First-principles data

DFT-r2SCAN gives Mn substituting for Al at the Σ11 (113)[1-10] symmetric tilt grain boundary in L12 Al3Sc (1.81 solute atoms per nm²) a shortest Mn-Al distance of 2.82 Å, a shortest Mn-Sc distance of 2.90 Å, a Bader charge of the Mn solute of -0.32 e, an expansion normal to the boundary, relative to the clean one of 0.00 Å and a magnetic moment of the Mn solute of 3.84 μB.